Calculations on ordered W0.5Mo0.5VO5 in P-4, No. 81 with DFT-PBEsol yield a largest local magnetic moment (spin contribution) of 0.582 Bohr magnetons.
Calculations on a neutral hydrogen interstitial (H_i) in LuO7ScSi2 in C2, No. 5 (supercell of 33 atoms) with DFT-PBE yield a largest local magnetic moment (spin contribution) of 0.279 Bohr magnetons.